Crystal & Space group & System & Functional & Remark & Result \\
\hline
NiAs-type scandium monotelluride & - & -1% biaxial strain parallel to (11$\bar{2}$0) & TPSS & doubtful & mean Fermi velocity 2.921 10⁵ m/s \\
ordered K$_{0.5}$Na$_{0.5}$Mg$_{0.75}$Zn$_{0.25}$P & Fmm2, orthorhombic & - & PBEsol & - & bulk modulus 34 GPa \\